According to HSE, an O vacancy with added NH near the interface of amorphous La2O3 on amorphous SiO2 (depth in a-La2O3 = 0.5 Å, relative to interface 1) (remark: one site in one model; a metastable level; the passivant doesn't stay bonded at the defect; includes a wider rearrangement of the stack; involves a charge at which the stack's own anions bond to each other; an unsure charge correction; its depth differs with its charge; this method missed its lab check) has a transition level above valence band of amorphous La2O3 (+5/+4) of 1.81 eV.